* otherwise uncovered AlAs(110), reaction CH3* + H* → CH4(g) (recombinative desorption) at two bonded surface atoms (Al-CH3 and As-H), 1.36 nm² cell: r2SCAN+rVV10 TS bond length of the new C-H bond 1.62 Å, saddle-point distance R(Al···C) of the bond broken in the reaction 2.06 Å, saddle-point distance R(As···H) of the bond broken in the reaction 1.77 Å, lower limit for the imaginary reaction-coordinate frequency of the activated complex 924 cm-1